crystal	system	method	remark	result
outward diffusion of N at the stepped Mo(321) surface	the most weakly bound atom of an adsorbed layer of 10.8 N atoms/nm² (6 per cell), with the others left on the surface, from its most stable site 2.15 to 4.3 Å deep to that up to 2.15 Å deep	rev-vdW-DF2	not checked against measurements; a whole plane shifted sideways, so it may depend on the slab's size	overall barrier (without zero-point energy) 1.31 eV; zero-point correction to the barrier -0.02 eV; rate prefactor (300 °C) 7.4e+12 s⁻¹
the reaction CoCp(CO)2* → CoCp(CO)* + CO* on Co/Si-terminated CoSi(100) precovered with 5.1 I per nm²	1.56 nm² cell	harmonic transition-state theory on optB88-vdW//rev-vdW-DF2	the same calculation in rev-vdW-DF2 missed its lab check on clean surfaces' barriers; may be too fast, as any rise to the separated fragments isn't counted	log10 of the forward rate constant in s⁻¹ (200 °C) 6.0; log10 of the forward rate constant in s⁻¹ (300 °C) 7.2; log10 of the forward rate constant in s⁻¹ (400 °C) 8.0; log10 of the reaction probability per collision from the gas (300 °C, if the layer doesn't block it) -7.4
V_O–F complex near the Al₂O₃/Al₀.₂₅Ga₀.₇₅N(0001) interface	Al₂O₃/Al₀.₂₅Ga₀.₇₅N interface #2 (N-polar, (0001̄)), 1.1 Å on the amorphous Al₂O₃ side	HISS	one site in one model; the defect moves or rebonds away from this site; not checked against measurements	passivation reaction energy (negative if exothermic) exchanging atoms with F2 molecules (Fermi level at mid-gap of Al0.25Ga0.75N) -6.35 eV; passivation reaction energy (negative if exothermic) from HF, releasing 1/2 H2 (Fermi level at mid-gap of Al0.25Ga0.75N) -3.31 eV
gallium zinc oxide (amorphous, 5 Ga per 1 Zn)	Ga atom (with a share of the trapped electrons; neighbours O at 1.94, 1.96 and 1.98 Å; nearest metal Ga at 2.87 Å; 1.65 Å from the defect) at an O vacancy (charge 0; the missing O was bonded to 3 Ga; nearest metals Ga at 1.6 Å, Ga at 1.7 Å, Ga at 2.1 Å, Zn at 2.8 Å and Ga at 3.0 Å)	r2SCAN meta-GGA	not checked against measurements; a learned potential made the glass; with the core hole its sign may differ	initial-state Ga 1s binding-energy shift (relative to its element's mean in the defect-free film) -0.24 eV; initial-state Ga 1s binding-energy shift (relative to the same atom without the defect) -0.23 eV
Pca2₁ HfO₂ with Sc on 3.12% and V on 3.12% of the cation sites	stress-free, one Hf₃₀ScVO₆₄ SQS, homogeneous ferroelectric reversal along the tetragonal-mediated path	DFT (PBEsol)	not checked against measurements	switching barrier 55.2 meV per formula unit; energy of the reversed state relative to the start, with the dopants left in place -0.7 meV per formula unit; spontaneous polarization (half the charge switched along c) 50.8 μC/cm²
amorphous 2:3:1 indium-gallium-zinc oxide	O atom (of a hydroxyl; neighbours Ga at 1.84 Å (which has 4 O), In at 2.13 Å (6 O); H at 1.029 Å; 1.03 Å from the defect) at interstitial H (charge -1; as a hydroxyl; nearest metals Ga at 2.1 Å, Ga at 2.3 Å, In at 2.4 Å, Zn at 2.7 Å and Zn at 3.2 Å)	LAK ΔSCF on r2SCAN geometries	a learned potential made the glass; the structure isn't a minimum in HSE06; metals trap two of the electrons, and in HSE06 such forms are almost never as stable as charge +1; without the cell's charged background, about 0.2 eV higher per unit of positive charge	core-level O 1s binding-energy shift (relative to its element's mean in the defect-free film) 0.98 eV
substitutional Pd at a site 5.4 Å below the Cu(100) surface	-	rev-vdW-DF2	-	height of Pd above the clean surface's top atoms -5.33 Å; displacement of Pd from the lattice site 0.03 Å; distance from Pd to the nearest Cu 2.58 Å; Bader charge of Pd -0.38 e; largest displacement of a host atom 0.07 Å
the aqueous cleavage of the Ge-O bond of GeH2(SiH3)-OH (a cluster model of SiGe) by F⁻	3 further explicit waters, etchant at 1 mol/L, associative path	ωB97M-V/SMD//B3LYP-D4	this method missed its lab check; no saddle was found, so a constrained structure stands in for it	Gibbs energy of the first transition state relative to the separated reactants (Ge-F forms, 25 °C) 65.7 kJ/mol; Gibbs energy of the second transition state relative to the separated reactants (Ge-O breaks and H transfer, 25 °C) 86.5 kJ/mol
amorphous ZrO₂ on an amorphous Al₂O₃ substrate	Zr atom (bonded to 5 O at 2.09 to 2.22 Å and 1 Al at 3.03 Å; 2.0 Å from the defect's centre; 0.9 Å into the amorphous ZrO2 from the interface) at an O vacancy (charge -1; spin moment 1 μB; 0.1 Å into the amorphous Al2O3 from the interface) in a stack	r2SCAN ΔSCF on HSE06 geometries	atoms' shifts narrowly missed their lab check; one small model of the interface; the mean of any spin-split line	core-level Zr 3d binding-energy shift (relative to the same atom without the defect) -1.74 eV
SiO₂ (amorphous, OH coverage 4.1 nm⁻²)	reaction O-H* + O-Si(OH)3* → (O)2Si(OH)2* + H2O (condensation; following O-H* + SiCl4 → O-SiCl3* + HCl and then O-SiCl3* + H2O → O-SiCl2(OH)* + HCl and then O-SiCl2(OH)* + H2O → O-SiCl(OH)2* + HCl and then O-SiCl(OH)2* + H2O → O-Si(OH)3* + HCl; the grafted Si is bonded to one O of the surface), periodic cell with a 1.45 nm² cross section	transition-state theory on HSE06-D3(BJ)//r2SCAN+rVV10 with a ωB97M-V cluster correction	not checked against measurements; one patch of a glass that a learned potential made; this method's largest rise lies between other states	log10 of the rate constant of crossing the barrier in s⁻¹ (100 °C) -2.6; log10 of the rate constant of crossing the barrier in s⁻¹ (200 °C) 0.4; log10 of the rate constant of crossing the barrier in s⁻¹ (300 °C) 2.4; log10 of the rate constant of crossing the barrier in s⁻¹ (400 °C) 3.8
interstitial H near the interface of amorphous Al2O3 on β-Ga2O3(-201)	0.2 Å into the β-Ga2O3 from interface 1, bonded to 1 O at charge +1, bonded to 3 Al at charge -1	HISS	one site in one model; shallow levels aren't counted; includes a wider rearrangement of the stack	stable charge with the Fermi level at the VBM of β-Ga2O3 1 e; stable charge with the Fermi level at the CBM of β-Ga2O3 -1 e
the reaction Ni(acac)2* → Ni(acac)* + acac* on Ni/Si-terminated NiSi(111) precovered with 2.6 Si per nm²	1.54 nm² cell, acac: acetylacetonate	r2SCAN+rVV10//rev-vdW-DF2	the same calculation in rev-vdW-DF2 missed its lab check on clean surfaces' barriers; DFT didn't follow the whole path; it binds differently on the clean surface; the clean surface's value is doubtful	energy of the transition state less that on the clean surface, both relative to the gas 0.80 eV
β-ZrF4(100)	ligand transfer F* + HCOOH → HCOO* + HF, which hands HCOO to a top Zr atom (originally bonded to 6 F), 1.54 nm² cell	r2SCAN+rVV10	-	zero-point correction to the adsorption energy before reaction 0.08 eV
reaction Ti(CH3)Cl3(g) → 1/4 TiC(s) + 3/4 TiCl4(g) + 3/4 CH4(g)	-	r2SCAN+rVV10//rev-vdW-DF2	this method missed its lab check, putting depositions too far uphill	electronic reaction energy -0.85 eV; reaction free energy with each gas at 1 bar (200 °C) -0.99 eV; reaction free energy with each gas at 1 bar (300 °C) -1.01 eV; reaction free energy with each gas at 1 bar (400 °C) -1.04 eV
interstitial H near the Ge(001)/Al₂O₃ interface	0.2 Å into the Ge from interface 1, the upper (001) face of Ge against Al2O3, bonded to 1 O at charge +1, bonded to 1 Ge at charge -1	TASK	one site in one model; not converged with the cell's size; its depth differs with its charge; the same calculation in HSE06 missed its lab check	effective correlation energy U (charge 0) -1.40 eV
Mg diffusion along the fcc Al Σ3[11̄0](111) STGB	-	DFT (PBEsol)	the same calculation in r2SCAN missed its lab check	migration barrier of the pair of substitutional Mg and a vacancy on Al sites (along [1-10]) 0.58 eV; migration barrier of the pair of substitutional Mg and a vacancy on Al sites (along [11-2]) 0.58 eV